NaClO2·3H2O [P-1] by r2SCAN+rVV10 => averaged Na self-IFC 65 N/m, averaged H self-IFC 264 N/m, averaged Cl self-IFC 352 N/m, averaged O self-IFC 408 N/m
Y3NiAl3Ge2 [P-62m] by r2SCAN => averaged Y self-IFC 131 N/m, averaged Ni self-IFC 83 N/m, averaged Al self-IFC 95 N/m, averaged Ge self-IFC 117 N/m
RuSi$_2$ [Cmce] by r2SCAN => averaged Ru self-IFC 320 N/m, averaged Si self-IFC 206 N/m
Cr$_2$S$_2$IBr [Pmm2] by r2SCAN+rVV10 => averaged Cr self-IFC 183 N/m, averaged S self-IFC 156 N/m, averaged I self-IFC 81 N/m, averaged Br self-IFC 79 N/m
Dy$_2$CdTe$_4$ [Fd$\bar{3}$m] by r2SCAN+rVV10 => averaged Dy self-IFC 102 N/m, averaged Cd self-IFC 69 N/m, averaged Te self-IFC 89 N/m
BaMg$_2$Ga$_2$N$_4$ [Cm] by r2SCAN => averaged Ba self-IFC 105 N/m, averaged Mg self-IFC 188 N/m, averaged Ga self-IFC 246 N/m, averaged N self-IFC 209 N/m
NaFeGe$_2$O$_6$ pyroxene by r2SCAN+U => averaged Na self-IFC 48 N/m, averaged Fe self-IFC 249 N/m, averaged Ge self-IFC 583 N/m, averaged O self-IFC 266 N/m
Ca₂MnWO₆ [R3] by r2SCAN+U => averaged Ca self-IFC 124 N/m, averaged Mn self-IFC 147 N/m, averaged W self-IFC 623 N/m, averaged O self-IFC 201 N/m